Simulation summary

Q: What does HSE06 on r²SCAN+rVV10 geometries give for zinc and titanium co-doped AlN, hexagonal BN-like polymorph with planarity enforced, 16.7% and 16.7% of cation sites respectively (epitaxially strained to the (0001) plane of the wurtzite phase at -1% biaxial strain, single Al32Zn8Ti8N48 SQS) (remark: not checked against measurements)?
A: The top of the valence band relative to that in the wurtzite film after aligning at the anion sites is 0.59 eV and the CBM relative to the wurtzite film's CBM (anion-aligned) is -0.19 eV.

Task: estimate the HSE06 on r²SCAN+rVV10 geometries result for beryllium-doped ZnO, hexagonal BN-like polymorph with planarity enforced, 8.33% cation-site doping (epitaxially strained to the (0001) plane of the wurtzite phase at -1% biaxial strain, single Zn44Be4O48 SQS) (remark: not checked against measurements).
Answer: top of the valence band relative to that in the wurtzite film after aligning at the anion sites 0.13 eV and CBM relative to the wurtzite film's CBM (anion-aligned) 0.32 eV